First-principles data

According to r2SCAN+rVV10, atomic H adsorbed on α-cristobalite SiO2(101) with 4.9 OCH3 per nm² (at an adsorbate coverage of 0.61 per square nanometre) (remark: at best metastable, as a reacted form is lower in r2SCAN+rVV10) has a slab deformation energy of 0.00 eV, an interaction energy of the strained adsorbate and surface in the distortion/interaction analysis of -0.09 eV, a nonlocal correlation contribution to the adsorption energy (dispersion) of -0.04 eV, a ΔZPVE upon adsorption of 0.04 eV and a highest adsorbate harmonic frequency of 252 cm^-1.